Calculated properties

Calculations on orthorhombic LiSrIn4 (space group Cmcm, #63) with r²SCAN yield a net magnetization of 0.0 μB per atom.

Calculations on orthorhombic LuMnGe2(110) (space group Cmmm, #65) with r²SCAN yield a vacuum work function of 3.5 eV.

With Boltzmann transport with scattering in proportion to the density of states (r2SCAN's bands fitted to HSE06's, with spin-orbit coupling), we obtain for rhombohedral Ti8O13 (space group R-3, #148) (temperature: 300, bands: hse06, doping: 19) an n-type Seebeck coefficient S (10¹⁹ cm⁻³, 300 K, DOS-proportional scattering) of -328 uV/K and a Seebeck coefficient α at nh = 10¹⁹ cm⁻³ and T = 300 K with relaxation time τ ∝ 1/DOS of 174 uV/K.

Calculations on hexagonal Y2NiP2(10-13) (space group P6_3/mmc, #194) (without spin polarization) with r²SCAN yield a vacuum work function of 3.8 eV.